Simulation summary

crystal; space group; case; functional; remark; result
O4TaTi; P2/c; (010)-oriented surface, 11.3 Å film; PET-OMat-S (machine-learned potential); -; surface energy 1.26 J/m²
N2TaW; Cmc21; (110)-oriented surface, 8.1 Å film; GGA-PBEsol; -; calculated band gap 0.00 eV
Na3S4Ta; I-42m; (100)-oriented surface, 15.4 Å film; HSE06; -; ionization potential 6.11 eV
InGaAl4Sb6; P1; neutral Sb vacancy (site 5 of 6), 24-atom cell, from the pure elements; vdW-DF-cx; doubtful: it includes the strain energy of another functional's geometry; defect formation energy 2.63 eV
MgPd8Pt2; P-1; neutral palladium antisite on the platinum site, 33-atom cell; HSE06; -; density of states within about 0.4 eV of the Fermi level 0.918 states/eV per atom
LiScPdSn; F-43m; (110) surface, 4.6 Å film; HISS+SOC; -; calculated band gap 0.33 eV
Mg3La4Sc; P4/mmm; (110) surface, 11.0 Å film; HSE06; doubtful: the cells may differ in a second way, such as a distortion that only some of them made, so their differences needn't come from the stated change; work function 2.85 eV
In3NP2; Cmc21; (110)-oriented surface, 11.5 Å film; GGA-PBEsol; -; ionization potential 5.26 eV
FrCuCl3; C2/c; neutral Cl vacancy (5-fold site), 30-atom cell; r²SCAN; -; "mean outward shift of the defect site's first shell of neighbours 0.309 Å; largest shift of a host atom 0.446 Å"
O4SiSr2; Fddd; (001)-oriented surface, 12.9 Å film; PBEsol+D3(BJ); -; electron affinity 1.96 eV
Ca3Pt2Ge3; P21/m; neutral Ca vacancy (9-fold site), 32-atom cell; r²SCAN; -; "mean outward shift of the defect site's first shell of neighbours -0.014 Å; largest shift of a host atom 0.558 Å"
montroydite (HgO); -; -; mBEEF; -; median energy of the optical transitions 5.640 eV